Calculated properties

Formula, Symmetry, Theory, B_0 [GPa]
NaHg2O2I, P6222, r²SCAN, 38
Y2Pt4AgGa3, P-4m2, r²SCAN, 136